Within LAK on r2SCAN geometries, a Zn atom (bonded to 5 O; 3.60 Å from the defect) at an O vacancy with one H 3.4 Å away (charge -1; as H on metal; the missing O was bonded to 3 In and 1 Ga; the metals nearest to the vacant site are Ga at 1.5 Å, Zn at 1.9 Å, Ga at 2.2 Å, Zn at 3.2 Å and Ga at 3.3 Å) in InGaZnO4 with an amorphous structure (remark: such values missed their lab check; a learned potential made the glass; metals trap two of the electrons, and in HSE06 such forms are almost never as stable as charge +1) is found to have a C_Q(⁶⁷Zn) of 18.2 MHz.

Within HSE06, the B–Fe complex (B(Ga)–Fe(Ga)) in GaN (charge +1, spin 3, about C1 symmetry, nucleus: Fe with 4 N at 1.94 to 2.06 Å, part of the defect and with the most spin) (remark: transition-metal guests' couplings missed their lab check; a state with opposed spins is lower; not HSE06's ground state; the orbital term is left out, and may be large) is found to have a ⁵⁷Fe principal HFCC (least of the three by magnitude) of -12.6 MHz, an intermediate-magnitude eigenvalue of the iron-57 hyperfine A-tensor of -12.7 MHz, a ⁵⁷Fe HFC tensor eigenvalue of greatest magnitude of -13.1 MHz and a core spin-polarisation part of the isotropic HFCC a_iso of ⁵⁷Fe of -22.9 MHz.